Simulation summary

Task: estimate the r2SCANh result for GeO₃₂Ti₁₅ (P-4m2).
Answer: average volume per atom 11 Å^3/atom

Q: What does r2SCAN+rVV10 give for Rb3Au3I8 (C2/c)?
A: The average volume per atom is 39 Å^3/atom.